Crystal, Symmetry, System, Theory, Remark, Result
InAl3GaSb5, Pm, -, PET-OMat-S (machine-learned potential), -, K0 44 GPa
Al1 As3 Ga2, Imm2, -, PET-OMAD-S (machine-learned potential), -, V/N 22.8 Å³ per atom
Ge1 Mg4 Si1, R-3m, "neutral silicon monovacancy, under +1.6% of biaxial strain in the (0001) plane ({111} on the underlying cubic axes), 24-atom cell", HSE06, -, computed gap between the highest occupied and lowest unoccupied levels 0.000 eV
orthorhombic MgGeN2(100) surface, -, 8.2 Å film, AM05, -, ionization potential 4.62 eV
HfSnPt2S8, C2/m, -, PBE+D3(BJ), -, computed bandgap energy 0.54 eV
Fe2 Ni1, -, "slab model of the (10-10) surface, about 10 Å thick ({211} on the underlying cubic axes), with Al for the outermost Fe", PBE, -, vacuum work function 4.24 eV
As7 Ga7 In1 Se1, P1, far pair, r2SCAN, doubtful: it includes the strain energy of another functional's geometry, defect–defect interaction energy (negative if attractive) 0.083 eV
CaZrCo4Si4, C2/m, "neutral Si-on-Co antisite (site 1 of 2), 30-atom cell", PBEsol, -, average outward displacement of the defect's nearest neighbors 0.129 angstrom; maximum atomic displacement in the host lattice 0.142 angstrom
Nb1 Ru2 Si2 Sr1, P4mm, "zirconium incorporated on the niobium sublattice, 1 in 4", PBE, -, "lattice parameter along the a axis 4.105 angstrom; length of lattice vector c 7.202 angstrom; ⟨dNN⟩ (dopant site, 9-fold coordination) 2.912 angstrom; change in average atomic volume 0.757 %"
Ba1 Cd2 P2(10-11) surface, P-3m1, 3.4 Å film, PBE, -, γ_surf 0.43 J/m²
Mo1 S4 Sn1, Pmmn, "two-dimensional structure, 2 layers", r2SCAN+rVV10, -, computed bandgap energy 0.00 eV
Co1 Fe2 Pd1, P4/mmm, -, EAM (force field), -, lowest Γ-point phonon frequency excluding acoustic modes (imaginary reported as negative) 127.6 cm^-1